Calculated properties

- Sr2Sc2O5 (P4/mmm), -2% uniaxial strain along [100]: DFT-HSE06 lattice constant c 7.892 Å, density 4.394 g/cm³, mean distance to the nearest neighbour 2.178 Å, shortest distance from Sc to its first shell of neighbours 1.961 Å, longest distance from Sc to its first shell of neighbours 2.085 Å, mean transverse strain 1.007 %
- PbGeAs2 (Fdd2): DFT-PBEsol (remark: doubtful) lattice constant c 8.930 Å
- Ca4Ag3Ge (R-3m), uniaxial strain ε = -1.6% along [11-20]: DFT-r2SCAN lattice constant c 25.73 Å, density 4.727 g/cm³, mean distance to the nearest neighbour 3.102 Å, shortest distance from Ge to its first shell of neighbours 3.114 Å, longest distance from Ge to its first shell of neighbours 3.155 Å, mean transverse strain 0.439 %
- Cd2HgZn2Te5 (I-4m2): DFT-PBEsol (remark: doubtful) lattice constant c 31.76 Å